{"compound": "CrTiHfN3", "space_group": "P3m1", "method": "PBEsol", "remark": "not the ground state", "heat of formation [eV/atom]": -1.4}
{"compound": "Ni2Cu13", "space_group": "P-1", "method": "PBEsol", "remark": "without LO-TO splitting", "ω_max(Γ) [1/cm]": 263}
{"compound": "Bi2InO4F (0 1 0)", "space_group": "C2/m", "system": "3.4 Å film", "method": "HSE06", "VBM depth below vacuum [eV]": 7.2}
{"compound": "ZrNiCuSi2", "space_group": "I-4m2", "method": "r2SCAN", "lattice parameter along the a axis [angstrom]": 3.740, "lattice parameter c [angstrom]": 9.912}
{"compound": "LaIr4Ge6 (0 0 1)", "space_group": "I-42m", "system": "8.9 Å film", "method": "HSE06", "calculated band gap [eV]": 0.0}
{"compound": "ZrPd2Sb", "space_group": "P63/mmc", "system": "substitutional gallium on the antimony site, 1 in 8", "method": "HSE06", "substitution energy E_sub [eV]": -0.2}
{"compound": "InAl3P3As", "space_group": "C2", "system": "neutral P-on-As antisite, 48-atom cell, from the pure elements", "method": "LDA", "remark": "doubtful: it includes the strain energy of another functional's geometry", "formation energy [eV]": -0.2}
{"compound": "AuZnGe", "space_group": "F-43m", "system": "(110) surface, 8.6 Å film", "method": "optB88-vdW", "calculated band gap [eV]": 0.0}
{"compound": "ZnTeMoO6", "space_group": "P21212", "system": "sheet, 2 layers", "method": "HSE06+D3", "calculated band gap [eV]": 4.2}
{"compound": "LaY2In (1 0 0)", "space_group": "I-4m2", "system": "7.1 Å film", "method": "vdW-DF-cx", "density of states within about 0.2 eV of the Fermi energy [states/eV per atom]": 1.634}
{"compound": "Ta2Ir2Au", "space_group": "P4/mbm", "system": "neutral Au vacancy, 30-atom cell", "method": "TASK", "density of states within about 0.4 eV of the Fermi energy [states/eV per atom]": 0.503}
{"compound": "GaAl5As5Sb", "space_group": "P3m1", "system": "neutral arsenic-site vacancy (site 2 of 5), 48-atom cell, from the pure elements", "method": "HSE06", "remark": "doubtful: it includes the strain energy of another functional's geometry", "formation energy [eV]": 3.5}
{"compound": "MgTiCu4", "space_group": "P4/mmm", "method": "r2SCAN", "density of states within about 0.4 eV of the Fermi energy [states/eV per atom]": 0.462, "spin polarisation of the electronic states near the Fermi level [%]": 16.03, "largest single-site spin moment (m_max) [μ_B]": 0.458}
{"compound": "KSeO4", "space_group": "P-1", "method": "PBEsol", "atomic volume [Å^3/atom]": 18}
{"compound": "Fe2TiO5", "space_group": "C2/c", "system": "substitutional manganese on the iron site, 1 in 8", "method": "HSE06", "substitution energy E_sub [eV]": -0.2}
{"compound": "NbW2MoCo8", "space_group": "P-4m2", "system": "neutral cobalt-site vacancy (site 1 of 2), 24-atom cell", "method": "r2SCAN", "average displacement of first-nearest-neighbor atoms away from the defect site [angstrom]": -0.111, "largest host-atom relaxation distance [angstrom]": 0.171}
{"compound": "CaGeO3 perovskite (1 0 0)", "space_group": "Pnma", "system": "5.3 Å film", "method": "r2SCAN", "surface formation energy [J/m^2]": 1.0}
{"compound": "ordered W0.75Mo0.25Se1.5Te0.5", "space_group": "Pmm2", "system": "substitutional antimony on the tellurium site, 1 in 4", "method": "r2SCAN+D3(BJ)", "substitution energy E_sub [eV]": 1.4}
{"compound": "Sr3In8Sn3", "space_group": "C2/m", "method": "r2SCAN", "density of states within about 0.4 eV of the Fermi energy [states/eV per atom]": 0.353}
{"compound": "ordered CdS0.125Te0.875", "space_group": "Amm2", "system": "neutral tellurium-site vacancy (site 1 of 4), 32-atom cell, from the pure elements", "method": "HSE06", "remark": "doubtful: it includes the strain energy of another functional's geometry", "formation energy [eV]": 2.7}
{"compound": "K3H2F (1 0 0)", "space_group": "Immm", "system": "5.8 Å film", "method": "HISS", "electron affinity [eV]": 0.6}
{"compound": "Sn3PtS5Te3", "space_group": "Cm", "system": "substitutional bismuth on the tin site (site 1 of 3), 1 in 6", "method": "rMS-RPBEl", "density of states within about 0.4 eV of the Fermi energy [states/eV per atom]": 0.269}
{"compound": "ordered Bi2S2.5Se0.5 (0 1 0)", "space_group": "C2/m", "system": "4.0 Å film", "method": "HSE06", "electron affinity [eV]": 4.0}
{"compound": "Ca5MnSe6", "space_group": "C2/m", "method": "r2SCAN+rVV10", "largest single-site spin moment (m_max) [μ_B]": 4.634}